A C atom (in C2H3O2; bonded to 2 O and C) of reacted acetic acid (split into C2H3O2 (on Si) and H (on O)) on surface of dried amorphous SiO2, with exposed Si atoms under strain and 1.4 free OH per square nanometre (surface coverage 0.69 nm⁻²) was studied in HSE06 ΔSCF on r2SCAN+rVV10 geometries (remark: not checked against measurements; one small patch, and a learned potential made the glass; the surface is metastable, as it has a lower form; other products may be lower; less sure, as electrons probably drifted into a level that the hole pulls down), where its C 1s binding energy shift relative to C bonded to 2 O and C in gas-phase AcOH equals -0.02 eV.